Computed values

r²SCAN gives YAg3Ga in Pmmn a states at the Fermi level per eV per atom of its element (Y 4d) of 0.82, a states at the Fermi level per eV per atom of its element (Ag 4d) of 0.051, a states at the Fermi level per eV per atom of its element (Ga 4s) of 0.043 and a states at the Fermi level per eV per atom of its element (Ga 4p) of 0.49.

r²SCAN predicts that LiAc2PtO6 in P21/c has a states at the Fermi level per eV per atom of its element (Pt 5d) of 1.85, a states at the Fermi level per eV per atom of its element (Ac 6d) of 0.10, a states at the Fermi level per eV per atom of its element (Ac 5f) of 0.044 and a states at the Fermi level per eV per atom of its element (O 2p) of 0.48.

r2SCAN+rVV10 gives HgSe in Pmmn a states at the Fermi level per eV per atom of its element (Hg 5d) of 0.00 and a states at the Fermi level per eV per atom of its element (Se 4p) of 0.003.

r²SCAN gives Ti5Co4Ni in P4/mmm a states at the Fermi level per eV per atom of its element (Ti 3d) of 0.91, a states at the Fermi level per eV per atom of its element (Co 3d) of 0.21 and a states at the Fermi level per eV per atom of its element (Ni 3d) of 0.65.

r²SCAN gives Pt6Zn8Ga in R-3 a states at the Fermi level per eV per atom of its element (Pt 5d) of 0.26, a states at the Fermi level per eV per atom of its element (Zn 3d) of 0.012, a states at the Fermi level per eV per atom of its element (Ga 4s) of 0.11 and a states at the Fermi level per eV per atom of its element (Ga 4p) of 0.48.

r²SCAN predicts that CaIr6Ga12 in R-3m has a states at the Fermi level per eV per atom of its element (Ca 3d) of 0.18, a states at the Fermi level per eV per atom of its element (Ir 5d) of 0.29, a states at the Fermi level per eV per atom of its element (Ga 4s) of 0.040 and a states at the Fermi level per eV per atom of its element (Ga 4p) of 0.24.

r²SCAN gives V2Ir2Pd in P4/mbm a states at the Fermi level per eV per atom of its element (V 3d) of 1.20, a states at the Fermi level per eV per atom of its element (Ir 5d) of 0.31 and a states at the Fermi level per eV per atom of its element (Pd 4d) of 0.44.

r²SCAN gives SrIn5 in P6/mmm a states at the Fermi level per eV per atom of its element (Sr 4d) of 0.46, a states at the Fermi level per eV per atom of its element (In 5s) of 0.090 and a states at the Fermi level per eV per atom of its element (In 5p) of 0.36.